Simulation summary

With optB88-vdW//r2SCAN+rVV10, we obtain for MoCl5 adsorbed on a full inhibitor layer of aniline (bound by aniline + OH* → C6H6N* + H2O; 3.9 per nm²) on amorphous Ta2O5 with 4.7 OH per nm² (1.27 nm² cell) (remark: not checked against measurements; its electronic state is in doubt; one patch of a glass that a learned potential made; the adsorbed precursor is ionized, so this holds only at about one per cell; the slab has a lower form) a molecular adsorption energy, E(surface + molecule) − E(surface) − E(molecule) of -0.96 eV.
Calculations on the gas-phase dissociative electron attachment e⁻ + [ZnF2]2 → ZnF2⁻ + ZnF2 with ωB97M-V//ωB97X-D3(BJ) (remark: not checked against measurements) yield a thermodynamic threshold energy at 0 K of 0.40 eV.
Calculations on gas-phase silyl group transfer between SiHCl3 and Si2H6 producing SiH3SiHCl2 and SiH3Cl with ωB97M-V//ωB97X-D3(BJ) (remark: not checked against measurements) yield an enthalpy of reaction at 298 K of 8.2 kJ mol⁻¹, a ΔG_rxn (100 °C, 1 bar) of 2.5 kJ mol⁻¹, a ΔG_rxn (200 °C, 1 bar) of 1.4 kJ mol⁻¹, a ΔG_rxn (300 °C, 1 bar) of 0.4 kJ mol⁻¹ and a ΔG_rxn (400 °C, 1 bar) of -0.6 kJ mol⁻¹.
With r2SCAN-D4//ωB97X-D3(BJ), we obtain for the gas-phase electron-impact dissociative ionization PH2F + e⁻ → F⁺ + PH2 + 2e⁻ (remark: not checked against measurements) a thermodynamic threshold energy at 0 K of 22.13 eV.
With DFT (r2SCAN), we obtain for a freestanding 1.13 nm thick membrane with (110) surface orientation, made of molybdenum disilicide [I4/mmm] (5 atomic layers thick, top surface covered by an ordered oxygen overlayer at 5.6 atoms nm⁻², T = 300 K, current ∥ [1-1-1], from atomic-sphere projections) a proportion of the total ballistic conductance G_bal in the oxygen adlayer of 3.3 %, a relative contribution of atomic layer 1 from the top (molybdenum and silicon) to the ballistic conductance of 27.0 %, a relative contribution of atomic layer 2 from the top (molybdenum and silicon) to the ballistic conductance of 7.4 %, a relative contribution of atomic layer 3 from the top (molybdenum and silicon) to the ballistic conductance of 6.0 %, a relative contribution of atomic layer 4 from the top (molybdenum and silicon) to the ballistic conductance of 7.0 % and a relative contribution of atomic layer 5 from the top (molybdenum and silicon) to the ballistic conductance of 49.4 %.
Calculations on the H-decorated Si dangling-bond defect (two Si-Si back bonds, one Si-O back bond) close to the Si(001)-SiO2 interface (1.3 Å from interface 1 on the Si side) with hybrid DFT (HSE06) (remark: one site in one model; a lower structure may be missing; this method missed its lab check) yield a binding energy of H relative to a free H atom (positive if bound), charge state 0 before and after binding of 3.63 eV, a binding energy Eb with respect to a free H atom (EF at the Si VBM, Eb > 0 if bound) of 3.35 eV, a H detachment energy to a free atom (electron chemical potential at Si midgap, positive if bound) of 3.63 eV and an Eb vs. free H atom (EF = EC of Si, positive if bound) of 3.63 eV.
With optB88-vdW//rev-vdW-DF2, we obtain for an adlayer of N(CH3)2 on Si-terminated Mo3Si(110) (1.35 nm² cell) (remark: not checked against measurements) a ΔEf per adsorbate at θ = 0.7 nm⁻² (ref. CH4(g), NH3(g), H2(g)) of 0.92 eV, a ΔEf per adsorbate at θ = 1.5 nm⁻² (ref. CH4(g), NH3(g), H2(g)) of 0.91 eV, a ΔEf per adsorbate at θ = 2.2 nm⁻² (ref. CH4(g), NH3(g), H2(g)) of 0.91 eV, a ΔEf per adsorbate at θ = 3.0 nm⁻² (ref. CH4(g), NH3(g), H2(g)) of 0.91 eV, a ΔEf per adsorbate at θ = 3.7 nm⁻² (ref. CH4(g), NH3(g), H2(g)) of 1.02 eV and a ΔEf per adsorbate at θ = 4.4 nm⁻² (ref. CH4(g), NH3(g), H2(g)) of 1.11 eV.
With r2SCAN+rVV10, we obtain for wurtzite GaN with Y on 16.7% of the cation sites ((0001) film at +3% biaxial strain, one quasi-random Ga40Y8N48 cell, uniform polarization reversal through the layered hexagonal structure) (remark: this method missed its lab check; real films switch at far lower fields) an intrinsic coercive field from the maximum slope of the switching path, forward of 27.8 MV/cm and an intrinsic coercive field from max. dE/dP along the path, backward switching of 28.0 MV/cm.
Calculations on rutile-structured TiO2 ((100) film strained 50% of the way to the lattice of RhO2, space group Pnnm, the ideal rutile cell's axes) with DFT-LDA (remark: not checked against measurements) yield a lattice constant a of 4.531 Å, a b-axis length of 4.490 Å, a unit cell parameter c of 2.990 Å and a volume per f.u. of 30.42 Å³.
Calculations on H2 adsorbed on a full inhibitor layer of acetic acid (bound by AcOH → C2H3O2* + ½ H2; 7.4 per nm²) on W(110) (clean surface) (supercell area of 1.48 nm²) with optB88-vdW//r2SCAN+rVV10 (remark: r2SCAN+rVV10 missed its lab check on layers' densities and losses) yield a molecular adsorption energy, E(surface + molecule) − E(surface) − E(molecule) of -0.06 eV.
Calculations on the bond scission of adsorbed CCHCHO that gives CCHCO* and H* on cobalt (0001) with harmonic transition-state theory on rev-vdW-DF2 (remark: this method missed its lab check on barriers) yield a log10 of the rate constant of the forward reaction in s⁻¹ at 200 °C of 9.0, a log10 of the rate constant of the forward reaction in s⁻¹ at 300 °C of 9.7, a log10 of the rate constant of the forward reaction in s⁻¹ at 400 °C of 10.1 and a log₁₀(k_−1/s⁻¹), reverse step, per site with θ = 1 for each reacting adsorbate, T = 300 °C of 8.9.
Calculations on a Si atom (bonded to 3 Cl and Si, and to Si of the surface) of intact adsorbed Si2Cl6 on bare Si(100) slab with p(2×2) dimer buckling (θ = 0.85 nm⁻²) with HSE06 ΔSCF on r2SCAN+rVV10 geometries (remark: not checked against measurements; at best metastable, as a reacted form is lower) yield a Si 2p3/2 XPS chemical shift referenced to the Si atom bonded to Si and 3 Cl in the free Si2Cl6 molecule of -2.39 eV.
Calculations on polar Pca2₁ Hf0.5Zr0.5O2 containing Mg on 3.12% of cation sites together with compensating O-site vacancies on 1.56% of O sites ((111) thin film under 0% biaxial strain, one quasirandom Zr16Hf15MgO63 supercell) with DFT (PBEsol) (remark: not checked against measurements) yield an a of 5.235 Å, a b-axis lattice constant of 5.041 Å and a c lattice parameter of 5.065 Å.
Calculations on SiH4 on Ni-terminated δ-Ni2Si(100), axes b < a < c with r2SCAN+rVV10//rev-vdW-DF2 (remark: the same calculation in rev-vdW-DF2 missed its lab check) yield an E_ads (negative if bound) of -2.01 eV.
Calculations on P at the Σ5 (210)[001] symmetric tilt grain boundary in fcc Rh (1.24 solute atoms per nm²) with DFT (PBEsol) (remark: the same calculation in r2SCAN missed its lab check) yield a strongest-binding-site segregation energy, relative to the most stable site in bulk Rh (negative if bound) of -1.90 eV.
With hybrid DFT (HSE06), we obtain for F on O's site in HfZrO4 [Pc] (polar orthorhombic phase, Hf and Zr in alternate (001) planes, charge 0, spin 1/2, on the O site with 1 Hf and 2 Zr at a mean 2.11 Å, about C1 symmetry, nucleus: Zr with 7 O at 2.07 to 2.22 Å, 3.33 Å from the atom with the most spin) (remark: hardly checked against measurements for such a metal; much of the isotropic part may be the PAW potential's error; the isotropic part is numerically unsure by about 3 MHz; the orbital term is left out, and may be large; the isotropic part lacks core polarization) a smallest-magnitude principal value of the ⁹¹Zr hyperfine tensor of 13.0 MHz, a ⁹¹Zr principal hyperfine coupling constant of intermediate magnitude of 20.2 MHz and a ⁹¹Zr hyperfine interaction tensor eigenvalue of greatest magnitude of 23.9 MHz.